| Formula | Case | Method | Remark | Net s spin on the atom (in its PAW sphere) [electrons] | Net p spin on the atom (in its PAW sphere) [electrons] | Net d spin on the atom (in its PAW sphere) [electrons] |
|---|---|---|---|---|---|---|
| non-crystalline InGaZnO<sub>4</sub> formed by cooling at 3 kelvin per picosecond | Zn atom (neighbours O at 1.91, 1.94, 2.09, 2.17 and 2.29 Å; nearest metal Ga at 2.95 Å; 4.87 Å from the defect) at an O vacancy holding one H (charge 0; as H on metal; the missing O was bonded to 1 In, 1 Ga and 2 Zn; nearest metals Ga at 1.8 Å, Zn at 2.1 Å, In at 2.4 Å, Zn at 2.5 Å and Ga at 3.5 Å) | LAK on r2SCAN geometries | a learned potential made the glass; it may ionize in a larger cell; this form is never the stable one in HSE06 | 0.005 | 0.003 | 0.001 |